Computed values

Ta3NbN4O4 in Cm, +1% biaxial strain in the (001) plane | r2SCAN (remark: doubtful) | hole effective mass mh* harmonically averaged over directions 1.316 m₀
Al6GaP7 in No. 8, (010) plane strained biaxially by -3% | r2SCAN | hole effective mass mh* harmonically averaged over directions 0.368 m₀ | elastic strain energy 22.42 meV atom⁻¹ | average in-plane normal stress (+ tensile, − compressive) -5.912 GPa
AlYN2 in No. 5 | RPBE | hole effective mass mh* harmonically averaged over directions 0.482 m₀
K2GeBr6 in No. 14 | r2SCAN (remark: doubtful) | hole effective mass mh* harmonically averaged over directions 1.838 m₀
NbTaLi2O6 in No. 148 | PBE | hole effective mass mh* harmonically averaged over directions 1.849 m₀ | modulus of rigidity (Hill average) 98.52 GPa | E_VRH 240.5 GPa | second-order elastic constant C11 264.6 GPa | second-order elastic constant C12 50.41 GPa
TiZr2GeO8 in No. 8, (100) plane strained biaxially by +3% | r2SCAN (remark: doubtful) | hole effective mass mh* harmonically averaged over directions 6.043 m₀ | elastic strain energy 13.98 meV atom⁻¹
SnZnO2 in No. 99 | vdW-DF | hole effective mass mh* harmonically averaged over directions 2.242 m₀
Na2HCl in No. 166 | r2SCAN+D3(BJ) | hole effective mass mh* harmonically averaged over directions 2.178 m₀